Calculated properties

We ran r²SCAN on Ba2NiRhSn4 in Amm2 and found that its shortest Ni–Sn bond length is 2.67 Å, its shortest Rh–Sn bond length is 2.73 Å, its shortest Ba–Rh bond length is 3.46 Å and its shortest Ba–Ni bond length is 3.47 Å.
We ran r²SCAN on monoclinic manganese thiogallate in C2/c and found that its shortest Ga–S bond length is 2.20 Å and its shortest Mn–S bond length is 2.51 Å.
We ran r²SCAN+U on monoclinic Ce1 Cs2 O7 Ta2 in C2/m and found that its shortest Ta–O bond length is 1.85 Å, its shortest Ce–O bond length is 2.56 Å and its shortest Cs–O bond length is 2.88 Å.
We ran r²SCAN+U+rVV10 on trigonal Hg1 I6 Np1 V1 in P312 and found that its shortest V–I bond length is 2.86 Å, its shortest Np–I bond length is 3.00 Å and its shortest Hg–I bond length is 3.64 Å.
When rhombohedral La3 Mn1 Ni8 in R3m is calculated with r²SCAN, the NN Ni–Ni separation is 2.45 Å, the shortest Mn–Ni bond length is 2.81 Å and the shortest La–Ni bond length is 2.82 Å.
When cubic Ag1 Au1 In1 Mg1 in F-43m is calculated with r²SCAN, the shortest Ag–In bond length is 2.89 Å and the shortest Mg–Au bond length is 2.89 Å.
We ran r²SCAN on trigonal Ac3 N8 Np1 P2 in P-3m1 and found that its shortest P–N bond length is 1.59 Å, its shortest Np–N bond length is 2.23 Å and its shortest Ac–N bond length is 2.36 Å.
We ran r²SCAN on orthorhombic Al2 In1 Ir2 Ni1 Ti3 in Amm2 and found that its shortest Ni–Al bond length is 2.40 Å, its shortest Ni–In bond length is 2.57 Å, its shortest Ti–Ni bond length is 2.59 Å and its shortest Ti–Ir bond length is 2.60 Å.
When orthorhombic B3 Ir1 W3 in Cmcm is calculated with r²SCAN, the NN B–B separation is 1.84 Å, the shortest Ir–B bond length is 2.18 Å and the shortest W–B bond length is 2.30 Å.
When triclinic Ca1 Np1 O8 Se2 in P-1 is calculated with r²SCAN, the shortest Se–O bond length is 1.67 Å, the shortest Np–O bond length is 1.76 Å and the shortest Ca–O bond length is 2.32 Å.
When trigonal Ba1 Ir1 O6 Sb1 in P312 is calculated with r²SCAN, the shortest Ir–O bond length is 1.97 Å, the shortest Sb–O bond length is 2.00 Å and the shortest Ba–O bond length is 2.71 Å.
We ran r²SCAN on Sc4Ni2Ir in R-3m and found that its shortest Sc–Ni bond length is 2.68 Å and its shortest Sc–Ir bond length is 2.75 Å.
When tetragonal La2 Sr1 Zn1 in P4/mmm is calculated with r²SCAN, the NN La–La separation is 3.17 Å, the shortest La–Zn bond length is 3.18 Å and the NN Sr–Sr separation is 3.90 Å.
When orthorhombic Ge2 Hf1 Ru1 in Pbam is calculated with r²SCAN, the shortest Ru–Ge bond length is 2.43 Å, the NN Ge–Ge separation is 2.45 Å and the shortest Hf–Ge bond length is 2.68 Å.
We ran r²SCAN on orthorhombic Hf5 Sc5 Sn6 in Amm2 and found that its shortest Sc–Sn bond length is 2.86 Å, its shortest Hf–Sn bond length is 2.87 Å and its NN Sc–Sc separation is 2.90 Å.
When triclinic C₂₀H₂₂N₄O₆S₂ in P-1 is calculated with r²SCAN+rVV10, the shortest O–S bond length is 1.53 Å.
We ran r²SCAN on tetragonal Ba1 Cs1 F7 Mg2 in P4/mmm and found that its shortest Mg–F bond length is 1.85 Å, its shortest Ba–F bond length is 2.74 Å and its shortest Cs–F bond length is 3.16 Å.
When monoclinic Au1 Ba2 Zn2 in C2/m is calculated with r²SCAN, the NN Zn–Zn separation is 2.63 Å, the shortest Au–Zn bond length is 2.69 Å, the shortest Ba–Zn bond length is 3.34 Å and the shortest Ba–Au bond length is 3.39 Å.
We ran r²SCAN on orthorhombic La3 Ni6 Sb5 in Pmmn and found that its NN Ni–Ni separation is 2.50 Å, its shortest Ni–Sb bond length is 2.52 Å and its shortest La–Ni bond length is 3.24 Å.
We ran r²SCAN on La2YCoIn in P4/mmm and found that its shortest La–Co bond length is 2.55 Å, its shortest Y–Co bond length is 2.76 Å and its shortest Y–In bond length is 3.61 Å.
We ran r²SCAN on TlOsTaO6 in Cm and found that its shortest Os–O bond length is 1.81 Å, its shortest Ta–O bond length is 1.87 Å and its shortest Tl–O bond length is 2.62 Å.
When tetragonal Hf1 Mg5 Sc4 in P4/mmm is calculated with r²SCAN, the shortest Mg–Hf bond length is 3.04 Å and the shortest Sc–Mg bond length is 3.07 Å.
We ran r²SCAN on tetragonal Ba1 Ca2 Mg2 in P4/mbm and found that its shortest Ca–Mg bond length is 3.43 Å and its NN Ba–Ba separation is 3.75 Å.
When trigonal Br6 In1 Rb1 U1 in P-31c is calculated with r²SCAN+U, the shortest U–Br bond length is 2.80 Å, the shortest In–Br bond length is 3.27 Å and the shortest Rb–Br bond length is 3.47 Å.
When BaCuSn3 in I4mm is calculated with r²SCAN, the shortest Cu–Sn bond length is 2.64 Å and the shortest Ba–Sn bond length is 3.63 Å.
We ran r²SCAN on tetragonal Au2 La1 Rh1 in P4/mmm and found that its NN Au–Au separation is 2.94 Å and its shortest La–Rh bond length is 2.94 Å.
When tetragonal B1 Si1 W4 in P4/mcc is calculated with r²SCAN, the shortest W–B bond length is 2.38 Å and the NN Si–Si separation is 2.42 Å.
When Ca2IrPt3Ge4 in P-4m2 is calculated with r²SCAN, the shortest Pt–Ge bond length is 2.46 Å, the shortest Ir–Ge bond length is 2.51 Å and the shortest Ca–Pt bond length is 3.19 Å.
When tetragonal Ca5 Ge1 Zn4 in P4/mmm is calculated with r²SCAN, the shortest Ca–Ge bond length is 3.13 Å and the shortest Ca–Zn bond length is 3.14 Å.
We ran r²SCAN on orthorhombic Bi1 Ce2 Cu1 S5 in Pnma and found that its shortest Cu–S bond length is 2.27 Å, its shortest Bi–S bond length is 2.70 Å and its shortest Ce–S bond length is 2.92 Å.
When monoclinic Ge1 Pt1 S4 in P2/m is calculated with r²SCAN+rVV10, the shortest Ge–S bond length is 2.38 Å and the shortest Pt–S bond length is 2.38 Å.
When orthorhombic Ge2 Ni5 Y1 in Immm is calculated with r²SCAN, the shortest Ni–Ge bond length is 2.29 Å and the shortest Y–Ge bond length is 2.93 Å.